Computed values

GGA-PBEsol predicts that V<sub>4</sub>MoC<sub>4</sub> [I4/m] (remark: without LO-TO splitting) has a highest zone-center phonon frequency of 740 cm⁻¹. GGA-PBEsol predicts that MgCdPb<sub>2</sub>P<sub>4</sub> [I-4] (remark: without LO-TO splitting) has a highest zone-center phonon frequency of 352 cm⁻¹.